Calculated properties

Compound	Symmetry	Case	Method	Remark	Result
InPt3La2Ge4	P-4m2, No. 115	-	DFT-r2SCAN	-	density of states N(E) averaged over approximately E_F ± 0.4 eV 0.319 states/eV per atom
Ti2Hf4CN5	P1, No. 1	-	DFT-r2SCAN	-	density of states N(E) averaged over approximately E_F ± 0.4 eV 0.310 states/eV per atom
W2K4OCl10	Fmmm, No. 69	-	OFR2	-	density of states N(E) averaged over approximately E_F ± 0.4 eV 0.619 states/eV per atom
Ni5Ir5La2	Pmmm, No. 47	Ag_Ir (next to 4 Ir and 4 Ni), doped with 20% silver	AM05	-	density of states N(E) averaged over approximately E_F ± 0.4 eV 1.044 states/eV per atom
SrScPt2In	I-4m2	neutral C interstitial, 25-atom cell	DFT-HSE06	-	density of states N(E) averaged over approximately E_F ± 0.4 eV 0.423 states/eV per atom
Sn3CuAg11Sb	Pmm2, No. 25	Li_Ag (site 6 of 6), substitution level 1/22	r2SCAN+SOC	-	density of states N(E) averaged over approximately E_F ± 0.4 eV 0.254 states/eV per atom
Ta2NbV2C5	R-3m, No. 166	neutral antisite vanadium on the Ta sublattice, supercell of 40 atoms	DFT-r2SCAN	doubtful: the cells may differ in a second way, such as a distortion that only some of them made, so their differences needn't come from the stated change	density of states N(E) averaged over approximately E_F ± 0.4 eV 0.401 states/eV per atom
Zr4C2SbAs	P-6m2, No. 187	-	vdW-DF-cx	-	density of states N(E) averaged over approximately E_F ± 0.4 eV 0.461 states/eV per atom
Pt2CaO4	P42/mmc, No. 131	Pb_Pt, substitution level 1/8	r2SCAN+rVV10	-	density of states N(E) averaged over approximately E_F ± 0.4 eV 0.614 states/eV per atom
AlTiN2	I-42d, No. 122	neutral v_Al, supercell of 32 atoms	WC	-	density of states N(E) averaged over approximately E_F ± 0.4 eV 0.435 states/eV per atom
MgCo4Ga3	R-3m	Si substituting for Ga (8-fold site), 1 in 12	DFT-r2SCAN	-	density of states N(E) averaged over approximately E_F ± 0.4 eV 0.368 states/eV per atom
SnTi2ZrSe8	C2/m, No. 12	neutral Sn_Ti, supercell of 36 atoms	r2SCAN+D3(BJ)	-	density of states N(E) averaged over approximately E_F ± 0.4 eV 0.209 states/eV per atom
Cu3Pt2	P4/mmm, No. 123	-	DFT-r2SCAN	-	density of states N(E) averaged over approximately E_F ± 0.4 eV 0.714 states/eV per atom
filled skutterudite Fe4NdP12	-	neutral C_i, supercell of 34 atoms	DFT-r2SCAN	-	density of states N(E) averaged over approximately E_F ± 0.4 eV 0.067 states/eV per atom; near-E_F spin polarization 51.07 %; net spin magnetisation per cell 6 μ_B; highest spin moment of any atom 2.768 μ_B
Cu2Ni2Zn4SiGe	P2/m	-	DFT-r2SCAN	-	density of states N(E) averaged over approximately E_F ± 0.4 eV 0.258 states/eV per atom; ΔE_mix vs. P2/m CuNiZn2Ge and P2/m CuNiZn2Si -1.214 meV atom⁻¹
MgSc5Cu4Ni2	Cm	-	DFT-r2SCAN	-	density of states N(E) averaged over approximately E_F ± 0.4 eV 0.635 states/eV per atom; ΔE_mix vs. Immm MgSc5Cu6 and Immm MgSc5Ni6 1.823 meV atom⁻¹